## Sr2MgH6 (space group P-3m1, #164), neutral v_H, 27-atom cell
PBE0@PBE results
remark: doubtful
net spin moment of the cell: 1 μB

## MoGeSi (space group I4mm)
PBEsol results
lowest optical phonon at the zone centre (negative if imaginary): 201.7 cm⁻¹

## K3NbO8 (space group I-42m), N substituting for O (3-fold site), 1 in 16
PBEsol results
net spin moment of the cell: 1 μB
largest spin moment on one atom: 0.305 μB

## Pt2Ge3 (space group Pnma, #62), (100) surface plane, 8.2 Å film
PET-OMat-S (machine-learned potential) results
surface energy: 1.5 J/m²

## Mg4SSe2Te (space group Cm, #8), neutral v_S, 32-atom cell
HSE06@PBE results
calculated widest gap near the Fermi level: 2.324 eV
calculated gap between filled and empty levels: 2.324 eV

## FeAl (space group Pm-3m, #221), (110) surface plane, 6.0 Å film
PET-OMat-S (machine-learned potential) results
surface energy: 2.0 J/m²

## Li4Al3GaO8 (space group C2, #5)
PBE results
electron effective mass: 0.47 electron masses

## Cu2Ga2Se3S (space group I4/mmm, #139)
PBE results
remark: doubtful: it includes the strain energy of another functional's geometry
formation energy: -0.2 eV per atom

## Janus PtSSe, 2D sheet, 3 layers
PBE+D3(BJ) results
remark: doubtful
work function: 5.6 eV

## V2NbTe6 (space group C2/m, #12)
PBEsol results
lattice constant a: 14.38 Å
lattice constant b: 3.538 Å
lattice constant c: 9.169 Å

## Mg3ZnO4 (space group P4/mmm, #123), (110) surface plane, 6.4 Å film
PET-OMAD-S+D3(BJ) (machine-learned potential) results
surface energy: 1.4 J/m²

## GaIn3O6 (space group R3, #146)
HSE06@PBE results
calculated band gap: 2.9 eV

## SnSiS2Se2 (space group C2, #5), neutral Si_Sn, under +3% of biaxial strain in the (001) plane ({110} on the underlying tetragonal axes), 30-atom cell, from the pure elements
PBEsol results
formation energy: -0.4 eV

## Ru2PtNi (space group P4mm, #99)
PBEsol results
density of states within about 0.2 eV of the Fermi level: 1.250 states/eV per atom
mean Fermi velocity: 3.663 10⁵ m/s

## WSiC2 (space group P6_3mc, #186)
PBE results
lattice constant a: 3.107 Å
lattice constant c: 11.27 Å

## NiCr2Te4 (space group C2/m)
PBE results
shortest distance between two atoms: 2.684 Å

## chalcopyrite CdGeAs2 (space group I-42d, #122), (110) surface plane, 6.3 Å film
PBE results
remark: doubtful: it includes the strain energy of another functional's geometry
surface energy: 0.5 J/m²

## Ta2NbGe6 (space group C222, #21)
RPBE results
density of states within about 0.4 eV of the Fermi level: 0.354 states/eV per atom

## Hf2ZrMoC4 (space group C2/m, #12)
PBE results
density of states within about 0.2 eV of the Fermi level: 0.358 states/eV per atom

## Fe4Co3Ni (space group P4/mmm, #123), Cu_Co (site 1 of 2), 16.7% Cu
PBE results
lattice constant a: 2.880 Å
lattice constant c: 11.15 Å
mean distance from the doped site to its 8 nearest neighbours: 2.486 Å
change in volume per atom: 0.480 %

## SrAl4 (space group I4/mmm), Ge substituting for Al (5-fold site), 12.5% Ge
LDA results
density of states within about 0.4 eV of the Fermi level: 0.355 states/eV per atom

## YCuTe2 (space group P3m1, #156), (11-20) surface plane, 4.3 Å film
LDA results
electron affinity: 3.6 eV

## In3Ga2As5 (space group Imm2)
PBE0 results
calculated band gap: 1.2 eV

## Ti2CoNiSi2 (space group P2_1/m, #11)
revPBE results
density of states within about 0.4 eV of the Fermi level: 0.722 states/eV per atom